Al$_{2}$Ga$_{3}$As$_{4}$Sb in Cm, No. 8 / LDA (remark: doubtful: it includes the strain energy of another functional's geometry) / E$_{form}$: -0.31 eV per atom
LaAs2O4Br in P4/mmm / LDA / E$_{form}$: -2.00 eV per atom